Simulation summary

## half-Heusler MgNiBi
r2SCAN results
room-temperature resistivity: 9.9 uOhm cm

## gamma-PdCl2 (P2_1/c)
r²SCAN+rVV10 results
specific heat capacity at constant volume c_V (T = 298 K): 0.385 J g⁻¹ K⁻¹

## Ba2Sc2O5 (Ima2)
r2SCAN results
NLO coefficient d_powder: 2.03 pm/V
max. d_SHG (all polarizations parallel): 3.05 pm/V
Miller's delta: 0.077 pm/V

## Mg4SnGe (R-3m), n-type conduction
r²SCAN+SOC results
remark: The undoped crystal's own electrons and holes change the coefficient by 10 μV/K or more up to 10¹⁹ per cm³ at 300 K, up to 10¹⁹ at 600 K and up to 10²⁰ at 900 K, and the second set's often at heavier doping and lower temperature too. Those values hang on the gap, and on giving electrons and holes the same relaxation time. r2SCAN usually makes a gap too narrow. HSE06 gives these bands a gap of 0.13 eV
thermoelectric power (TEP) at 600 K with doping of 1e+18 per cubic centimetre: -68 μV/K
thermoelectric power (TEP) at 600 K with doping of 1e+19 per cubic centimetre: -136 μV/K
thermoelectric power (TEP) at 600 K with doping of 1e+20 per cubic centimetre: -182 μV/K
thermoelectric power (TEP) at 600 K with doping of 1e+21 per cubic centimetre: -83 μV/K